DFT results

Calculations on RbK3Na4S4 (I4mm) with MS0 yield an energy relative to the composition-weighted average of KNaS and RbNaS in their P4/nmm forms of 1.452 meV atom⁻¹.